Calculated properties

| Compound | Case | Method | Remark | Result |
|---|---|---|---|---|
| InGaZnO₄ in a low-density amorphous state at 4.75 g/cm³ | O atom (bonded to 1 In and 2 Zn at 1.86 to 2.12 Å), defect-free, quenched sample 1 | LAK on r2SCAN geometries | such values missed their lab check; a learned potential made the glass | C_Q(¹⁷O) 5.49 MHz |
| In-Ga-Zn oxide (amorphous, 3:1:2 metal atomic ratio) | O atom (bonded to 4 In; 3.46 Å from the defect) at an O vacancy (charge +2; the missing O was bonded to 3 In; nearest metals In at 2.1 Å, In at 2.2 Å, In at 2.6 Å, In at 2.7 Å and Zn at 3.6 Å) | r2SCAN | such values missed their lab check; a learned potential made the glass | C_Q(¹⁷O) 4.05 MHz; asymmetry parameter η of the electric field gradient tensor 0.43 |